Calculated properties

PtPd3P (platinum palladium phosphide) (C2/m, monoclinic) / mBEEF / computed energy band gap: 0.00 eV
YZrSbO6 (P-31m, trigonal) / vdW-DF-cx / computed energy band gap: 2.09 eV
Tl3ErV2O8 (thallium erbium vanadium oxide) (P-3m1, trigonal) / DFT (PBEsol) / net magnetization: 0.21 μB/atom
NpSi3 (neptunium silicide) (P4/mmm, tetragonal), biaxially strained by +2.4% in the (001) plane / r2SCAN meta-GGA / electronic density of states near the Fermi level (within about 0.4 eV): 0.673 states/eV per atom / largest single-site spin moment (m_max): 3.026 Bohr magnetons / total energy per atom referenced to zero strain: 13.17 meV/atom / avg. in-plane stress (+ = tension): 5.216 GPa
ZnGa2S4 (zinc gallium sulfide) (P-3m1, trigonal), at 4 GPa / r2SCAN+D3(BJ) / computed min. direct gap: 1.211 eV
Mn-Pt-Ru-Sn compound MnPtRuSn (F-43m, cubic), at 4 GPa / DFT (PBEsol) / a-axis lattice constant: 6.223 Å / volumetric mass density: 12.95 g/cm³ / mean nearest-neighbour (NN) spacing: 2.695 Å / mean bond length between the Ru site and its 8 nearest neighbours: 2.695 Å
BeZn3TeS3 (Ima2) / r2SCAN meta-GGA / volume: 20.3 Å^3/atom
CBr2Se4 (Pna21, orthorhombic), -1.5% [010] uniaxial strain / r2SCAN+D3(BJ) (remark: doubtful: it relaxed to a cell whose proportions differ from the given one's by over 8%) / effective mass of electrons: 0.51 m0